Computed values

r²SCAN gives a freestanding sheet of SnPbSSe (remark: doubtful: it includes the strain energy of another functional's geometry) a mixing enthalpy ΔH_mix with respect to Sn2SSe and Pb2SSe in the same 2D structure of -3.578 meV atom⁻¹.